First-principles data

With ωB97M-V/SMD//B3LYP-D4, we obtain for the aqueous cleavage of the Ge-O bond of GeF3-OSiH3 (a cluster model of SiGe's oxide) by HF with H3O⁺ (3 further explicit waters, etchant at 1 mol/L, its parts already together, an alternative to the lowest path found, associative path) (remark: this method missed its lab check; rough, as a constrained structure stands in for a saddle; the vibrations don't confirm a saddle) an activation free energy at 25 °C (largest rise from the reactants or any earlier minimum) of 42.7 kJ/mol.

With ωB97M-V/SMD//B3LYP-D4, we obtain for the breaking of the germanium–germanium bond in Ge(SiH₃)₂(OH)-GeH₃ (a molecular model of SiGe) by the HF₂⁻ ion in water (3 additional explicit water molecules, 1 M etchant, direct pathway without adduct formation) (remark: this method missed its lab check; ωB97M-V's barriers for Ge and SiGe are far above those from measured etch rates) an activation free energy at 25 °C (largest rise from the reactants or any earlier minimum) of 134.2 kJ/mol, a log10 k (Eyring, per bond, k in s⁻¹, 25 °C, 1 M etchant) of -10.7 and a per-bond log_10(k_TST/L mol⁻¹ s⁻¹) at 25 °C in the dilute limit of -10.7.

With ωB97M-V/SMD//B3LYP-D4, we obtain for the aqueous cleavage of the Ge-O bond of Ge(OH)3-OGe(OH)3 (a cluster model of GeO2) by F⁻ (3 further explicit waters, etchant at 1 mol/L, associative path) (remark: this method missed its lab check) an activation free energy at 25 °C (largest rise from the reactants or any earlier minimum) of 59.9 kJ/mol, a log10 k (Eyring, per bond, k in s⁻¹, 25 °C, 1 M etchant) of 2.3 and a per-bond log_10(k_TST/L mol⁻¹ s⁻¹) at 25 °C in the dilute limit of 4.0.

With ωB97M-V/C-PCM//B3LYP-D4, we obtain for the aqueous oxidation of the Ge-Si bond of Ge(SiH3)F2-SiH3 (a cluster model of SiGe) by peracetic acid (3 further explicit waters, etchant at 1 mol/L, multistep oxidation) (remark: this method missed its lab check; ωB97M-V's barriers for Ge and SiGe are far above those from measured etch rates) an activation free energy at 25 °C (largest rise from the reactants or any earlier minimum) of 74.1 kJ/mol and a log10 k (Eyring, per bond, k in s⁻¹, 25 °C, 1 M etchant) of -0.2.

With PBE0-D3(BJ)/SMD//B3LYP-D4, we obtain for the Si–N bond-breaking step in wet etching of silicon nitride by aqueous F⁻ (Si(NH₂)-NH at one corner of a Si₄(NH)₆ cage cluster, H at the others) (3 extra explicit H2O, [etchant] = 1 M, associative pathway) (remark: this method missed its lab check; ωB97M-V's Si-N barriers are far below those from measured etch rates) an activation free energy at 25 °C (largest rise from the reactants or any earlier minimum) of 55.2 kJ/mol and a log10 k (Eyring, per bond, k in s⁻¹, 25 °C, 1 M etchant) of 3.1.

With r²SCAN-D4/SMD//B3LYP-D4, we obtain for hydrolytic Si–N scission by the acid H₃O⁺(aq) in a Si(NHSiH₃)(OH)₂-NHSiH₃ cluster representing silicon nitride (3 extra explicit H2O, [etchant] = 1 M, associative pathway) (remark: this method missed its lab check; ωB97M-V's Si-N barriers are far below those from measured etch rates) an activation free energy at 25 °C (largest rise from the reactants or any earlier minimum) of 43.9 kJ/mol and a log10 k (Eyring, per bond, k in s⁻¹, 25 °C, 1 M etchant) of 5.1.

Calculations on the aqueous cleavage of the Si-O bond of Si(OSiH3)2F-OSiH3 (a cluster model of SiO2) by H2O2 (keeping its O-O bond) (3 further explicit waters, etchant at 1 mol/L, an alternative to the lowest path found, associative path) with r²SCAN-D4/SMD//B3LYP-D4 (remark: this method missed its lab check) yield an activation free energy at 25 °C (largest rise from the reactants or any earlier minimum) of 82.9 kJ/mol.

With ωB97M-V/SMD//B3LYP-D4, we obtain for the H₃PO₄-aided aqueous reaction of water with the SiO₂ model cluster Si(OH)₃-OSiF₃ that breaks the Si–O bond (extra explicit waters: 3, etchant: 1 M, mechanism: associative, path: alternative to the lowest found) (remark: this method missed its lab check) an activation free energy at 25 °C (largest rise from the reactants or any earlier minimum) of 81.6 kJ/mol.

Calculations on the aqueous cleavage of the Sb-O bond of Sb(OH)2-OSb(OH)2 (a cluster model of the native oxide of a III-V compound of Sb) by HF with H3O⁺ (1 M pre-complexed etchant, +3 explicit H2O, associative route, alternative to the lowest route found) with LC-ωPBE-D3(BJ)/SMD//B3LYP-D4 (remark: this method missed its lab check; rough, as a constrained structure stands in for a saddle) yield an activation free energy at 25 °C (largest rise from the reactants or any earlier minimum) of 19.7 kJ/mol.

With ωB97M-V/C-PCM//B3LYP-D4, we obtain for the breaking of the Si-O bond in a cluster model of SiO₂, Si(OH)₂F-OSiH₃, by H₃PO₄ with H₃O⁺ participation in the aqueous phase (microsolvated by 3 additional H2O, c(preassociated etchant) = 1 mol/L, associative path) (remark: this method missed its lab check) an activation free energy at 25 °C (largest rise from the reactants or any earlier minimum) of 67.1 kJ/mol and a lg(k/s⁻¹) per bond from Eyring theory at 25 °C and c(preassociated etchant) = 1 mol/L of 1.0.

Calculations on the rupture of the Si–N linkage upon H₂F₃⁻ attack on SiF₃–N(SiH₃)₂ (a molecular model of silicon nitride) in aqueous media (3 extra explicit H2O, [etchant] = 1 M, associative pathway) with ωB97M-V/SMD//B3LYP-D4 (remark: this method missed its lab check; ωB97M-V's Si-N barriers are far below those from measured etch rates) yield an activation free energy at 25 °C (largest rise from the reactants or any earlier minimum) of 26.2 kJ/mol, a log10 k (Eyring, per bond, k in s⁻¹, 25 °C, 1 M etchant) of 8.2 and a per-bond log_10(k_TST/L mol⁻¹ s⁻¹) at 25 °C in the dilute limit of 8.2.

Calculations on the cleavage of the In–O bond by H₃PO₄ in water for the In(OH)₂(H₂O)-OIn(OH)₂(H₂O) cluster model of In₂O₃ (3 additional explicit water molecules, 1 M etchant, alternative to the lowest pathway found, incoming group binds to the metal first) with ωB97M-V/C-PCM//B3LYP-D4 (remark: this method missed its lab check; the metal has fewer neighbors than in many solids, so may react far more easily than its film; the metal may hold too few waters; ωB97M-V's barriers on metals are below measured ones; forms with a further bridge, which can be much lower, were left out) yield an activation free energy at 25 °C (largest rise from the reactants or any earlier minimum) of 46.4 kJ/mol.

Calculations on the aqueous cleavage of the Si-O bond of Si(OH)2-O in the ring Si(OH)2O(Si(OH)2O) (a cluster model of strained SiO2) by water (helped by H3PO4) (3 further explicit waters, etchant at 1 mol/L, associative path) with ωB97M-V/C-PCM//B3LYP-D4 (remark: this method missed its lab check) yield an activation free energy at 25 °C (largest rise from the reactants or any earlier minimum) of 37.2 kJ/mol and a log10 k (Eyring, per bond, k in s⁻¹, 25 °C, 1 M etchant) of 6.3.

Calculations on the aqueous cleavage of the Si-O bond of Si(OH)-O at a bridgehead of the cage Si(OSiH2O)3SiH (a cluster model of SiO2) by HF (3 extra explicit H2O, [etchant] = 1 M, associative pathway) with LC-ωPBE-D3(BJ)/SMD//B3LYP-D4 (remark: this method missed its lab check) yield an activation free energy at 25 °C (largest rise from the reactants or any earlier minimum) of 58.8 kJ/mol and a log10 k (Eyring, per bond, k in s⁻¹, 25 °C, 1 M etchant) of 2.5.

With PBE0-D3(BJ)/SMD//B3LYP-D4, we obtain for the aqueous cleavage of the B-F bond of [BF3-F]⁻ by water (3 further explicit waters, in pure water, direct path with no adduct) (remark: this method missed its lab check) an activation free energy at 25 °C (largest rise from the reactants or any earlier minimum) of 141.5 kJ/mol and a base-10 logarithm of the per-bond Eyring rate (s⁻¹) in neat water at 25 °C of -12.0.

With ωB97M-V/SMD//B3LYP-D4, we obtain for Si–H bond scission by HF(aq) in the SiH₂(SiH₃)–H cluster model of Si (3 additional explicit water molecules, 1 M etchant, direct pathway without adduct formation) (remark: this method missed its lab check) an activation free energy at 25 °C (largest rise from the reactants or any earlier minimum) of 89.5 kJ/mol, a log10 k (Eyring, per bond, k in s⁻¹, 25 °C, 1 M etchant) of -2.9 and a per-bond log_10(k_TST/L mol⁻¹ s⁻¹) at 25 °C in the dilute limit of -2.9.

With ωB97M-V/C-PCM//B3LYP-D4, we obtain for the breaking of the Si-O bond in a cluster model of SiO₂, Si(OSiH₃)(OH)₂-OSiH₃, by H₃PO₄ with H₃O⁺ participation in the aqueous phase (microsolvated by 3 additional H2O, c(preassociated etchant) = 1 mol/L, associative path) (remark: this method missed its lab check) an activation free energy at 25 °C (largest rise from the reactants or any earlier minimum) of 68.2 kJ/mol and a lg(k/s⁻¹) per bond from Eyring theory at 25 °C and c(preassociated etchant) = 1 mol/L of 0.9.

With LC-ωPBE-D3(BJ)/SMD//B3LYP-D4, we obtain for the aqueous oxidation of the Si-H bond of Si-H at a corner of a ten-atom cage cut from silicon and capped with H, as on a (111) face (a cluster model of silicon) by H2O2 (reactants plus 3 explicit H2O, etchant conc. 1 M, multistep oxidative route) (remark: this method missed its lab check) an activation free energy at 25 °C (largest rise from the reactants or any earlier minimum) of 167.7 kJ/mol and a log10 k (Eyring, per bond, k in s⁻¹, 25 °C, 1 M etchant) of -16.6.

Calculations on aqueous Si-Si bond oxidation by H₂O₂ with added NH₃ in the SiH(SiH₃)₂-SiH₃ cluster used to model silicon (stepwise oxidation mechanism, with 3 additional explicit waters, etchant as a preformed complex at 1 M) with r²SCAN-D4/SMD//B3LYP-D4 (remark: this method missed its lab check) yield an activation free energy at 25 °C (largest rise from the reactants or any earlier minimum) of 51.4 kJ/mol and a lg(k/s⁻¹) per bond from Eyring theory at 25 °C and c(preassociated etchant) = 1 mol/L of 3.8.

With PBE0-D3(BJ)/SMD//B3LYP-D4, we obtain for B–O bond scission by H₂SO₄(aq) in the B(OH)₂-OSi(OH)₃ cluster model of borosilicate glass (1 M pre-complexed etchant, +3 explicit H2O, associative route, alternative to the lowest route found) (remark: this method missed its lab check) an activation free energy at 25 °C (largest rise from the reactants or any earlier minimum) of 63.1 kJ/mol.

Calculations on the aqueous cleavage of the In-N bond of In(OH)2(H2O)-NHIn(OH)2(H2O) (a cluster model of InN) by F⁻ (3 further explicit waters, etchant at 1 mol/L, a path on which the metal first binds the new group) with ωB97M-V/SMD//B3LYP-D4 (remark: this method missed its lab check; the metal has fewer neighbors than in many solids, so may react far more easily than its film; the metal may hold too few waters; ωB97M-V's barriers on metals are below measured ones; forms with a further bridge, which can be much lower, were left out) yield an activation free energy at 25 °C (largest rise from the reactants or any earlier minimum) of 71.2 kJ/mol and a log10 k (Eyring, per bond, k in s⁻¹, 25 °C, 1 M etchant) of 0.3.

Calculations on the splitting of the Si–Si bond of the Si model cluster SiH₃-SiH₃ on reaction with the H₂F₃⁻ anion under aqueous conditions (3 extra explicit H2O, [etchant] = 1 M, associative pathway) with LC-ωPBE-D3(BJ)/SMD//B3LYP-D4 (remark: this method missed its lab check) yield an activation free energy at 25 °C (largest rise from the reactants or any earlier minimum) of 107.3 kJ/mol and a log10 k (Eyring, per bond, k in s⁻¹, 25 °C, 1 M etchant) of -6.0.

With r²SCAN-D4/SMD//B3LYP-D4, we obtain for the bond-breaking attack of water aided by ethylenediamine on the Si–Si bond of the Si model cluster SiH₂(SiH₃)-SiH₃ in aqueous solution (3 extra explicit H2O, [etchant] = 1 M, associative pathway) (remark: this method missed its lab check) an activation free energy at 25 °C (largest rise from the reactants or any earlier minimum) of 75.4 kJ/mol and a log10 k (Eyring, per bond, k in s⁻¹, 25 °C, 1 M etchant) of -0.4.

With r²SCAN-D4/SMD//B3LYP-D4, we obtain for Si-O bond breaking by F⁻(aq) in SiO₂ modeled as a Si(OH)₃-OSi(OH)₃ cluster (1 further explicit water, etchant at 1 mol/L, associative path) (remark: this method missed its lab check; with so few waters the separated reactants lie too high, so the etchant seems too reactive) an activation free energy at 25 °C (largest rise from the reactants or any earlier minimum) of 50.6 kJ/mol and a log10 k (Eyring, per bond, k in s⁻¹, 25 °C, 1 M etchant) of 3.9.

Calculations on OH⁻-mediated Si–N bond scission in the SiCN model cluster Si(CH₃)(OH)₂-NHSiH₃ in water (extra explicit waters: 3, etchant: 1 M, mechanism: associative, path: alternative to the lowest found) with DLPNO-CCSD(T)/CBS//B3LYP-D4 plus ωB97M-V/SMD solvation (remark: this method missed its lab check; ωB97M-V's Si-N barriers are far below those from measured etch rates) yield an activation free energy at 25 °C (largest rise from the reactants or any earlier minimum) of 71.2 kJ/mol.

Calculations on the aqueous cleavage of the Si-O bond of Si(CH2SiH3)(OH)2-OSiH3 (a cluster model of a low-k film or a silane's monolayer) by HF with H3O⁺ (1 M pre-complexed etchant, +3 explicit H2O, associative route, alternative to the lowest route found) with PBE0-D3(BJ)/SMD//B3LYP-D4 (remark: this method missed its lab check) yield an activation free energy at 25 °C (largest rise from the reactants or any earlier minimum) of 70.3 kJ/mol.

Calculations on the aqueous cleavage of the Si-N bond of Si(OH)3-NHSiH3 (a cluster model of silicon nitride) by F⁻ (1 further explicit water, etchant at 1 mol/L, associative path) with ωB97M-V/C-PCM//B3LYP-D4 (remark: this method missed its lab check; with so few waters the separated reactants lie too high, so the etchant seems too reactive; ωB97M-V's Si-N barriers are far below those from measured etch rates) yield an activation free energy at 25 °C (largest rise from the reactants or any earlier minimum) of 58.2 kJ/mol and a log10 k (Eyring, per bond, k in s⁻¹, 25 °C, 1 M etchant) of 2.6.

With LC-ωPBE-D3(BJ)/SMD//B3LYP-D4, we obtain for the aqueous cleavage of the Si-Cl bond of Si(SiH3)3-Cl (a cluster model of silicon after a halogen's etch) by F⁻ (no further explicit waters, etchant at 1 mol/L, direct path with no adduct) (remark: this method missed its lab check; rough, as its top isn't a saddle; with so few waters the separated reactants lie too high, so the etchant seems too reactive) an activation free energy at 25 °C (largest rise from the reactants or any earlier minimum) of 25.2 kJ/mol and a log10 k (Eyring, per bond, k in s⁻¹, 25 °C, 1 M etchant) of 8.4.

With ωB97M-V/SMD//B3LYP-D4, we obtain for the cleavage of the W–O bond by H₂SO₄ in water for the WO₂(OH)-OWO₂OH cluster model of WO₃ (via initial addition of the incoming ligand to the metal, 1 M etchant as a preformed complex, 3 added explicit waters) (remark: this method missed its lab check; a lower path may exist; the metal has fewer neighbors than in many solids, so may react far more easily than its film; the metal may hold too few waters; ωB97M-V's barriers on metals are below measured ones; forms with a further bridge, which can be much lower, were left out) an activation free energy at 25 °C (largest rise from the reactants or any earlier minimum) of 50.0 kJ/mol and a lg(k/s⁻¹) per bond from Eyring theory at 25 °C and c(preassociated etchant) = 1 mol/L of 4.0.

Calculations on the aqueous oxidation of the Ge-Si bond of Ge(SiH3)(OH)2-SiH3 (a cluster model of SiGe) by HO2⁻ (3 further explicit waters, etchant at 1 mol/L, multistep oxidation) with ωB97M-V/C-PCM//B3LYP-D4 (remark: this method missed its lab check; another path, with a much lower barrier, may be taken instead; ωB97M-V's barriers for Ge and SiGe are far above those from measured etch rates) yield an activation free energy at 25 °C (largest rise from the reactants or any earlier minimum) of 40.7 kJ/mol and a log10 k (Eyring, per bond, k in s⁻¹, 25 °C, 1 M etchant) of 5.7.

With ωB97M-V/C-PCM//B3LYP-D4, we obtain for OH⁻-mediated Sc–O bond scission in the Sc₂O₃ model cluster ScF₂(H₂O)-OSc(OH)₂(H₂O) in water (hydrolytic pathway, 1 M etchant, 3 added explicit waters) (remark: this method missed its lab check; the metal has fewer neighbors than in many solids, so may react far more easily than its film; the metal may hold too few waters; ωB97M-V's barriers on metals are below measured ones; forms with a further bridge, which can be much lower, were left out) an activation free energy at 25 °C (largest rise from the reactants or any earlier minimum) of 61.6 kJ/mol and a log10 k (Eyring, per bond, k in s⁻¹, 25 °C, 1 M etchant) of 2.0.

With ωB97M-V/SMD//B3LYP-D4, we obtain for the aqueous cleavage of the Si-O bond of SiF3-OSiH3 (a cluster model of SiO2) by water (helped by H2SO4) (3 further explicit waters, etchant at 1 mol/L, its parts already together, associative path) (remark: this method missed its lab check) an activation free energy at 25 °C (largest rise from the reactants or any earlier minimum) of 45.8 kJ/mol and a lg(k/s⁻¹) per bond from Eyring theory at 25 °C and c(preassociated etchant) = 1 mol/L of 4.8.